DFT results

At the r²SCAN+D3(BJ)-ATM+SOC level, cesium silver bromide (CsAg₂Br₃) (Immm) shows a mh* (harmonic average over directions) of 0.825 mₑ. According to N12, Hg1 K2 S3 Se1 Si1 (Cm) (remark: doubtful) has a mh* (harmonic average over directions) of 1.459 mₑ. According to OFR2, MgCd3Te2S2 (Fmm2) has a mh* (harmonic average over directions) of 0.325 mₑ and an energy of mixing ΔE_mix (reference states: MgCd₃Te₄ and MgCd₃S₄, both in space group I4̄2m) of 36.56 meV per atom. According to TASK, ordered AlI₀.₅Cl₀.₅Br₂ (P1) (remark: doubtful) has a mh* (harmonic average over directions) of 1.426 mₑ. According to DFT (r2SCAN), LiTiPtAl (F-43m) (remark: doubtful) has a mh* (harmonic average over directions) of 1.168 mₑ. At the WC level, yttrium scandium indium nitride (YSc₃In₂N₆) (P2/m) shows a mh* (harmonic average over directions) of 0.349 mₑ. At the DFT (r2SCAN) level, sodium hafnium fluoride (Na₂HfF₆) (P3̄1m) (remark: doubtful: two programs disagree under PBEsol) shows a mh* (harmonic average over directions) of 2.699 mₑ. According to PBEsol+D3(BJ)-ATM, Br3 Ca3 P1 (Pm3̄m) has a mh* (harmonic average over directions) of 0.360 mₑ, a Hill shear modulus of 27.92 GPa, a Young's modulus (Voigt–Reuss–Hill average) of 69.03 GPa, a second-order elastic constant C11 of 108.4 GPa and a second-order elastic constant C12 of 11.20 GPa. At the DFT (PBEsol) level, scandium aluminum nitride (Sc₄Al₃N₇) (R3m) (remark: doubtful: the gap is so narrow that the bands may be inverted) shows a mh* (harmonic average over directions) of 0.445 mₑ. At the DFT (PBEsol) level, H2 Rb2 S1 (C2/c) (remark: doubtful) shows a mh* (harmonic average over directions) of 2.884 mₑ. According to DFT (LDA), rubidium silver chloride (RbAg₂Cl₃) (Immm) has a mh* (harmonic average over directions) of 0.875 mₑ. At the DFT (r2SCAN) level, calcium mercury chloride (CaHgCl₂) (R3̄m) shows a mh* (harmonic average over directions) of 1.335 mₑ. At the DFT (r2SCAN) level, ordered Hf₀.₇₅Zr₀.₂₅O₂ (P2/m) shows a mh* (harmonic average over directions) of 1.932 mₑ. According to r²SCAN+D3(BJ), Cs2 I2 K1 Na1 O1 (Immm) (remark: doubtful) has a mh* (harmonic average over directions) of 3.143 mₑ. At the r²SCAN+D3(BJ) level, indium gallium selenide (InGaSe₃) (Cmc2₁) shows a mh* (harmonic average over directions) of 0.632 mₑ. At the r²SCAN+rVV10 level, sodium indium iodide (NaInI₄) (I4̄) shows a mh* (harmonic average over directions) of 1.012 mₑ. According to DFT (r2SCAN), Ba1 Ca1 La1 Nb1 O6 (I4̄) (remark: doubtful) has a mh* (harmonic average over directions) of 2.582 mₑ. According to DFT (r2SCAN), SrCu2S2 (I4/mmm) has a mh* (harmonic average over directions) of 1.507 mₑ. At the r²SCAN+D3(BJ) level, Br2 Cl1 Sc1 (C2/m) shows a mh* (harmonic average over directions) of 1.161 mₑ and a highest Gamma-point phonon wavenumber of the calculated cell of 326.2 cm^-1. According to DFT (r2SCAN), Br5 Ca1 Cl1 Li2 Mg1 (P1) has a mh* (harmonic average over directions) of 1.325 mₑ, a highest Gamma-point phonon wavenumber of the calculated cell of 286.9 cm^-1 and an energy of mixing ΔE_mix (reference states: Li₂CaMgCl₆ and Li₂CaMgBr₆, both in space group R3) of 0.972 meV per atom. According to PBEsol+D3, Cu2C4N2H4IBr (P1) (remark: doubtful) has a mh* (harmonic average over directions) of 0.956 mₑ. At the AK13 level, Ag2SiSe3 (C2/c) (remark: doubtful) shows a mh* (harmonic average over directions) of 1.228 mₑ. According to DFT (r2SCAN), scandium gallium bismuth sulfide (ScGaBi₂S₆) (Pm) has a mh* (harmonic average over directions) of 0.769 mₑ, a highest Gamma-point phonon wavenumber of the calculated cell of 355.0 cm^-1 and an energy of mixing ΔE_mix (reference states: ScBiS₃ and GaBiS₃, both in space group P21/m) of 24.13 meV per atom. At the r²SCAN+SOC level, barium zirconium sulfide (BaZrS₃) (Cmmm) (remark: doubtful) shows a mh* (harmonic average over directions) of 0.681 mₑ. According to DFT (PBEsol), Cd1 Na2 Se4 Si1 (I4̄2m) has a mh* (harmonic average over directions) of 0.872 mₑ, a Hill shear modulus of 12.44 GPa, a Young's modulus (Voigt–Reuss–Hill average) of 32.79 GPa, a second-order elastic constant C11 of 40.06 GPa and a second-order elastic constant C12 of 25.30 GPa. According to WC, Al1 H1 O3 Sr2 (I4mm) has a mh* (harmonic average over directions) of 1.212 mₑ. At the optB88-vdW level, lithium copper scandium sulfide (LiCuSc₂S₄) (I4̄2m) (remark: doubtful) shows a mh* (harmonic average over directions) of 2.457 mₑ. At the DFT (PBEsol) level, CsN3 (R-3m) (remark: doubtful: two programs disagree under PBEsol) shows a mh* (harmonic average over directions) of 2.210 mₑ. According to DFT (r2SCAN), Al4 N3 P1 (I4̄2m) has a mh* (harmonic average over directions) of 0.782 mₑ. At the GLLB-SC level, MgGeN2 (I-42d) shows a mh* (harmonic average over directions) of 0.627 mₑ. According to HLE17, ordered Rb₀.₅K₀.₅Se₀.₅S₀.₅ (P3m1) has a mh* (harmonic average over directions) of 2.875 mₑ. According to EV93, ordered In₀.₄Al₀.₆As₀.₆P₀.₄ (Imm2) has a mh* (harmonic average over directions) of 0.279 mₑ.